With LAK on r2SCAN geometries, we obtain for an In atom (bonded to 5 O; 3.88 Å from the defect) at an O vacancy (charge 0; the missing O was bonded to 2 In and 1 Zn; nearest metals In at 1.7 Å, In at 2.0 Å, Zn at 2.6 Å, Ga at 3.4 Å and Ga at 3.7 Å) in InGaZnO4 in the amorphous state (remark: such values missed their lab check, which had only other elements; a learned potential made the glass; the sign means little, as η is near 1) a nuclear quadrupole interaction constant C_Q(¹¹⁵In) of -186 MHz.
Calculations on an In atom (bonded to 5 O; 2.94 Å from the defect) at interstitial H (charge +1; as a hydroxyl; nearest metals In at 2.6 Å, In at 2.7 Å, In at 2.8 Å, In at 2.9 Å and In at 3.1 Å) in In2O3 in the amorphous state with HSE06 on r2SCAN geometries (remark: such values missed their lab check, which had only other elements; a learned potential made the glass) yield a nuclear quadrupole interaction constant C_Q(¹¹⁵In) of 279 MHz.
Calculations on an In atom (bonded to 6 O at 2.15 to 2.26 Å) in amorphous InGaZnO_x (In/Ga/Zn molar ratio 10/1/1) (defect-free quenched configuration #1) with LAK on r2SCAN geometries (remark: such values missed their lab check, which had only other elements; a learned potential made the glass; the sign means little, as η is near 1) yield a nuclear quadrupole interaction constant C_Q(¹¹⁵In) of 112 MHz.
Calculations on an In atom (bonded to 6 O; 3.71 Å from the defect) at an O vacancy holding one H (charge +1; as H on metal; the missing O was bonded to 4 In; nearest metals In at 2.0 Å, In at 2.1 Å, In at 2.2 Å, In at 2.8 Å and In at 3.7 Å) in amorphous InGaZnO_x (In/Ga/Zn molar ratio 4/1/1) with HSE06 on r2SCAN geometries (remark: such values missed their lab check, which had only other elements; a learned potential made the glass) yield a nuclear quadrupole interaction constant C_Q(¹¹⁵In) of 270 MHz.